TbScSe2 (100) (space group Fd-3m, #227) by r2SCAN meta-GGA => surface energy 0.6 J/m2
CaOs3PtSb12 (10-11) (space group R-3, #148) by r2SCAN meta-GGA => surface energy 1.1 J/m2